First-principles data

At the HSE06-D3(BJ)//r2SCAN+rVV10 level, the reaction C7H18NO3Si* + H* → C7H19NO3Si at a full inhibitor layer of (3-aminopropyl)triethoxysilane (bound by APTES + H* → SiC7H18NO2* + C2H6O; 0.9 per nm²) on amorphous Al2O3 with 7.2 OH per nm² (1.11 nm² cell) (remark: r2SCAN+rVV10 missed its lab check on layers' densities and losses; one patch of a glass that a learned potential made; the slab has a lower form) shows a ΔE‡ of 0.81 eV, a largest barrier from any local minimum along the path of 0.91 eV, an energy of reaction to the adsorbed products of 0.70 eV, an energy change of reaction, with the gaseous product released from the surface of 2.78 eV and a gaseous product desorption energy of 2.07 eV.
According to transition-state theory on optB88-vdW//r2SCAN+rVV10, the reaction AlH3(NMe3) → AlH2(NMe3)* + H* (AlH3(NMe3) = trihydrido(trimethylamine)aluminium) at a full inhibitor layer of aniline (bound by aniline → C6H6N* + ½ H2; 5.4 per nm²) on clean (111) facet of Cu (supercell area 1.48 nm², p_gas = 10 Pa) (remark: not checked against measurements; a lower path may exist; from a constrained structure, not a true saddle; the final products' energy is unknown; with estimated vibrations) has a log10(net TOF / s⁻¹) at 150 °C, without competing reactions of -40.5, a log10(net TOF / s⁻¹) at 250 °C, without competing reactions of -32.8 and a log10(net TOF / s⁻¹) at 350 °C, without competing reactions of -27.5.
According to rev-vdW-DF2//r2SCAN+rVV10, the reaction Si2Cl6 → SiCl3* + SiCl3* at a full inhibitor layer of aniline (bound by aniline → C6H6N* + ½ H2; 4.5 per nm²) on clean (100) surface of TiN (1.78 nm² of surface per supercell) (remark: not checked against measurements; a product has no bond to the surface, and might desorb; other bonds change too; the inhibitors move aside, over an unknown barrier) has a final-state energy with products adsorbed, relative to reactants at infinite separation of 2.49 eV.
At the transition-state theory on optB88-vdW//r2SCAN+rVV10 level, the reaction Ru(EtCp)2 → C14H17Ru* + H* (by C-H scission, on the surface's metal atoms; Ru(EtCp)2 = bis(ethylcyclopentadienyl)ruthenium) at a full inhibitor layer of aniline (bound by aniline → C6H6N* + ½ H2; 4.0 per nm²), less one molecule per cell, on (2×2) oxygen-covered Ru(0001) surface (¼ ML in threefold hcp sites) (supercell area 1.76 nm², p_gas = 10 Pa) (remark: not checked against measurements; assumes that the H is carried off; with estimated vibrations) shows a log10(net TOF / s⁻¹) at 150 °C, without competing reactions of -1.3, a log10(net TOF / s⁻¹) at 250 °C, without competing reactions of -1.2 and a log10(net TOF / s⁻¹) at 350 °C, without competing reactions of -1.1.
According to transition-state theory on HSE06-D3(BJ)//r2SCAN+rVV10, the reaction Ge-H* + SiCl4 → Ge-SiCl3* + HCl on Ge(100)-(2×1), with one H on each dimer atom (1.28 nm² cell, gas at 10 Pa) (remark: r2SCAN+rVV10 missed its lab check on sticking probabilities; with estimated vibrations) has a log10(k/s⁻¹) from the adsorbed state at 250 °C of -4.7.
According to transition-state theory on r2SCAN+rVV10, the reaction [C6H5N]H* + Ru(EtCp)2 → [C6H5N]Ru(EtCp)* + EtCpH (Ru(EtCp)2 = bis(ethylcyclopentadienyl)ruthenium) at a full inhibitor layer of aniline (bound by aniline + OH* → C6H6N* + H2O; 3.8 per nm²), less one molecule per cell, on disordered RuO2 on Ru(0001) with an OH density of 3.8 nm⁻² (ruthenium native-oxide model) (supercell area 1.57 nm², p_gas = 10 Pa) (remark: not checked against measurements; one patch of a glass that a learned potential made; with estimated vibrations) has a log10 of the pre-exponential factor for the reaction from the adsorbed state in s⁻¹ at 250 °C of 13.5 and a log10(k/s⁻¹) from the adsorbed state at 250 °C of -16.7.
At the transition-state theory on optB88-vdW//r2SCAN+rVV10 level, the reaction C4H10O3P* + H2 → BuPO3H2 + H* at a full inhibitor layer of butylphosphonic acid (bound by BuPO3H2 → PC4H10O3* + ½ H2; 5.4 per nm²) on clean (0001) facet of Co (supercell area 1.47 nm², p_gas = 10 Pa) (remark: r2SCAN+rVV10 missed its lab check on layers' densities and losses; the loss may only thin the layer) shows a log10(net TOF / s⁻¹) at 150 °C, without competing reactions of -10.1, a log10(net TOF / s⁻¹) at 250 °C, without competing reactions of -6.8, a log10(net TOF / s⁻¹) at 350 °C, without competing reactions of -5.2 and a log10(net TOF / s⁻¹) at 450 °C, without competing reactions of -4.1.
According to transition-state theory on r2SCAN+rVV10, H2 adsorbed on a-HfO2 at 6.7 OH nm⁻² with surface-bound O-MoH(C5H5)2* from the Cp2MoH2 + O-H* step with H2 elimination (supercell area 1.19 nm², p_gas = 10 Pa) (remark: not checked against measurements; one patch of a glass that a learned potential made; the reference surface relaxed to a lower form) has a log10 of the equilibrium fractional coverage by the intact molecule at 250 °C, ignoring reactions of -7.9.